HSE06 hybrid DFT gives ZrSnBr6 (space group C2/m, No. 12) a theoretical bandgap of 2.55 eV.
HSE06 hybrid DFT predicts that Co4B2S6O25 (space group P-1, No. 2) has a theoretical bandgap of 4.81 eV.